Simulation summary

We ran DFT (LDA) on Pt₃HfS₈ [P-3m1] (remark: doubtful: the gap is so narrow that the bands may be inverted) and found that its me* is 0.55 m₀.
When Be₄Se₃O [P-43m] is calculated with rMGGAC, the me* is 0.41 m₀.
When Sr2InO3H [I4mm] is calculated with DFT (LDA), the me* is 0.51 m₀.
We ran DFT (r2SCAN) on ScZnAgSe₃ [Cm] and found that its me* is 0.33 m₀.
When AlInSc₂N₄ [C2/m] is calculated with BEEF-vdW (remark: doubtful), the me* is 0.67 m₀.
We ran rSCAN on NaCl-type cesium fluoride and found that its me* is 0.42 m₀.
We ran DFT-PBEsol on GaAlSrB₂O₇ [R3] and found that its me* is 0.56 m₀.
When GaK₂Cl₅ [I4mm] is calculated with DFT (r2SCAN), the me* is 0.64 m₀.
When Li₂Rb₂SeTe [P4mm] is calculated with MVS, the me* is 0.33 m₀.
We ran DFT (r2SCAN) on Ca₆Se₄S [C2] (remark: doubtful) and found that its me* is 0.59 m₀.
When Al₄GeO₈ [C2/m] is calculated with DFT-PBEsol, the me* is 0.41 m₀.
When SnAuAgO₂ [C2/c] is calculated with BEEF-vdW, the me* is 0.51 m₀.
When CsRbH2I4 [I422] is calculated with PBEsol+D3, the me* is 0.75 m₀.
We ran rev-vdW-DF2 on Pt₃ZrS₈ [P-3m1] and found that its me* is 0.61 m₀.
We ran hybrid DFT (HSE06) on aluminum niobate (AlNbO₄) [Cmmm] and found that its me* is 0.89 m₀.
We ran mBJ on Y₂RbCsSe₄ [P-6m2] and found that its me* is 0.65 m₀.